DFT results

Within harmonic transition-state theory on r2SCAN+rVV10//rev-vdW-DF2, the loss of iodine from Al(N(CH3)2)2I* to form Al(N(CH3)2)2* and I* on aluminum-terminated Al3Ta(110) (remark: the same calculation in rev-vdW-DF2 missed its lab check on barriers) is found to have a log10 of the forward rate coefficient in s⁻¹ at 200 °C of 7.4, a log10 of the forward rate coefficient in s⁻¹ at 300 °C of 8.3, a log10 of the forward rate coefficient in s⁻¹ at 400 °C of 9.0, a log10 of the reverse reaction rate per site in s⁻¹ at unit coverages and 300 °C of 12.0 and a log10 of the reactive sticking coefficient at 300 °C of 0.0.
*CH3N → *CH3 + *N over Rh(111) was studied in harmonic transition-state theory on r2SCAN+rVV10//rev-vdW-DF2 (remark: the same calculation in rev-vdW-DF2 missed its lab check on barriers; the slab's lower magnetic state isn't used), where its log10 of the forward rate coefficient in s⁻¹ at 200 °C equals -3.3, its log10 of the forward rate coefficient in s⁻¹ at 300 °C equals -0.4, its log10 of the forward rate coefficient in s⁻¹ at 400 °C equals 1.7 and its log10 of the reverse reaction rate per site in s⁻¹ at unit coverages and 300 °C equals -0.2.
splitting of an adsorbed CN species into atomic C and atomic N, both adsorbed on Ru(0001) was studied in harmonic transition-state theory on r2SCAN+rVV10//rev-vdW-DF2 (remark: the same calculation in rev-vdW-DF2 missed its lab check on barriers; the barrier may be too low, as DFT didn't follow the whole path), where its log10 of the forward rate coefficient in s⁻¹ at 200 °C equals -2.4, its log10 of the forward rate coefficient in s⁻¹ at 300 °C equals 0.2, its log10 of the forward rate coefficient in s⁻¹ at 400 °C equals 2.1 and its log10 of the reverse reaction rate per site in s⁻¹ at unit coverages and 300 °C equals -8.4.
Within harmonic transition-state theory on optB88-vdW//rev-vdW-DF2, *Al(CH3)2Cl → *Al(CH3)2 + *Cl over Mo(110) (remark: the same calculation in rev-vdW-DF2 missed its lab check on barriers; it probably has a faster way to split) is found to have a log10 of the forward rate coefficient in s⁻¹ at 200 °C of 12.6, a log10 of the forward rate coefficient in s⁻¹ at 300 °C of 12.7, a log10 of the forward rate coefficient in s⁻¹ at 400 °C of 12.7, a log10 of the reverse reaction rate per site in s⁻¹ at unit coverages and 300 °C of 8.4 and a log10 of the reactive sticking coefficient at 300 °C of 0.0.
Within harmonic transition-state theory on rev-vdW-DF2, the reaction iPr-amd* → CH3CH(CH3)NCCH3* + CH3CH(CH3)N* on Si-terminated CoSi2(111) (iPr-amd: N,N'-diisopropylacetamidinate) (remark: this method missed its lab check on barriers) is found to have a log10 of the forward rate coefficient in s⁻¹ at 200 °C of 4.2, a log10 of the forward rate coefficient in s⁻¹ at 300 °C of 5.8, a log10 of the forward rate coefficient in s⁻¹ at 400 °C of 6.9 and a log10 of the reverse reaction rate per site in s⁻¹ at unit coverages and 300 °C of 3.4.
dissociation of adsorbed CH3CCHC(CH3)O into CH3CCHCCH3* and O* on Al-terminated θ-CuAl2(001) was studied in harmonic transition-state theory on r2SCAN+rVV10//rev-vdW-DF2 (remark: the same calculation in rev-vdW-DF2 missed its lab check on barriers), where its log10 of the forward rate coefficient in s⁻¹ at 200 °C equals 9.7, its log10 of the forward rate coefficient in s⁻¹ at 300 °C equals 10.3, its log10 of the forward rate coefficient in s⁻¹ at 400 °C equals 10.8 and its log10 of the reverse reaction rate per site in s⁻¹ at unit coverages and 300 °C equals -1.5.
the reaction CH2CH* + O* → C2H2* + OH* on the Ir(111) surface was studied in harmonic transition-state theory on optB88-vdW//rev-vdW-DF2 (remark: the same calculation in rev-vdW-DF2 missed its lab check on barriers), where its 200 °C forward rate constant per site at unit coverages, log10(k/s⁻¹) equals 1.1, its 300 °C forward rate constant per site at unit coverages, log10(k/s⁻¹) equals 3.3, its 400 °C forward rate constant per site at unit coverages, log10(k/s⁻¹) equals 4.8 and its log10 of the reverse reaction rate per site in s⁻¹ at unit coverages and 300 °C equals 2.7.
Within harmonic transition-state theory on r2SCAN+rVV10//rev-vdW-DF2, the decomposition SiCl2I2* → SiCl2I* + I* over Ni-terminated δ-Ni2Si(100), indexed with b < a < c (remark: the same calculation in rev-vdW-DF2 missed its lab check on barriers; the barrier may be too low, as DFT didn't follow the whole path) is found to have a log10 of the forward rate coefficient in s⁻¹ at 200 °C of 8.7, a log10 of the forward rate coefficient in s⁻¹ at 300 °C of 9.4, a log10 of the forward rate coefficient in s⁻¹ at 400 °C of 10.0 and a log10 of the reactive sticking coefficient at 300 °C of 0.0.